Calculated properties

GdPaO4 in I4_1/amd | GGA-PBE | ΔEf -3.67 eV/atom
TlCrF3 in I4/mcm | r²SCANh | ΔEf -2.52 eV/atom
CsAu3S2 in P6_3/mmc | r²SCAN | ΔEf -0.52 eV/atom
KMnCl2F2 in C2/m | r²SCAN | ΔEf -2.33 eV/atom
LaBeB in P-6m2 | r²SCAN | ΔEf 0.01 eV/atom
Eu2GeS4 in P21 | GGA-PBE | ΔEf -1.39 eV/atom
Ti2NbO3 in P-62m | r²SCAN | ΔEf -2.50 eV/atom
YScNiSi2 in C2/m | r²SCAN | ΔEf -0.86 eV/atom